Simulation summary

r2SCAN gives La4Zn2O in I4/mmm an E_f of -1.0 eV/atom.
r²SCAN+U gives orthorhombic Cu2MgO3 in Pmmn, No. 59 an E_f of -1.5 eV/atom.
r²SCAN+rVV10 predicts that trigonal SnGeTe3 in P-31m, No. 162 has a rigidity modulus of 12 GPa and a Young's modulus of elasticity of 31 GPa.
r2SCAN predicts that the (130) orthorhombic KZnScTe3 surface in Cmcm, No. 63 has a surface formation energy of 0.3 J/m².
r2SCAN predicts that trigonal ZnAl5 in P-3m1, No. 164 has a second-largest principal plasma energy ħω_p as a fraction of the largest of 1, a planar-surface αs of 10 %, a visible light transmittance of a film 10 nm thick of 8 %, a plasmonic quality factor −ε1/ε2 at 633 nm of 1.75, a R(633 nm) of 88 % and a reflectivity difference ΔR between polarisations at λ = 633 nm of 1 points.
HSE06 predicts that KMgBO3 in P213 has a calculated VBM–CBM gap of 6.2 eV.
r²SCAN+rVV10 predicts that CuRh2Se4 in Fd-3m has a rigidity modulus of 26 GPa and a Young's modulus of elasticity of 71 GPa.
r²SCAN+rVV10 predicts that MgGeP2 in I-42d has a volume per atom of 22 Å^3/atom.
r²SCAN+rVV10 predicts that the (110) tetragonal ordered CdSe0.75S0.25 surface in I-42m, No. 121 has a surface formation energy of 0.5 J/m².
r²SCAN, of the electrons alone, at long wavelengths gives monoclinic aluminum niobate in C2/m, No. 12 a birefringence δ of 0.120 and a refractive index of 1.974.
r²SCAN+rVV10 predicts that Al2Ge2O7 in C2/c has an aa component of the lattice thermal conductivity tensor at room temperature (BTE with r2SCAN force constants) of 11.58 W/(m·K), a κ_lat,b (300 K, BTE, r2SCAN) of 11.77 W/(m·K), a lattice contribution to the c-axis thermal conductivity at room temperature from Boltzmann transport theory at the r2SCAN level of 11.72 W/(m·K), a MFP below which phonons contribute 50% of κ_lat at room temperature (r²SCAN, BTE) of 111.2 nm, a Tr(κL)/3 of the isotopically pure material at room temperature (BTE, r2SCAN functional) of 11.87 W/(m·K) and a fractional four-phonon contribution to the inverse lifetime of heat-carrying phonons at room temperature from Boltzmann transport theory at the r2SCAN level of 9.9 %.
r²SCAN+rVV10 gives the (011) monoclinic Sr2GeTe2S2 surface in P2_1/m, No. 11 a surface formation energy of 0.4 J/m².
r²SCAN, with independent particles predicts that NiAs-type VP in P63/mmc has a k (film, λ = 193 nm) of 2.17 and a 193 nm refractive index (RI) of the film of 1.83.
r2SCAN predicts that tetragonal Ba8Zr3Sb4O24 in I4/mmm, No. 139 has a rigidity modulus of 86 GPa and a Young's modulus of elasticity of 214 GPa.
r²SCAN+rVV10 predicts that rhombohedral ZnSnBiSb in R3m, No. 160 has a theoretical density of 6.58 g/cm3, an E_hull (compound itself excluded from the hull) of 84 meV atom⁻¹, an E_coh per atom of 2.58 eV/atom and an electronic density of states at the Fermi level N(EF) of 0.15 per eV per atom.
r²SCAN+rVV10 gives YCd4 in I4/m a bulk elastic modulus of 62 GPa.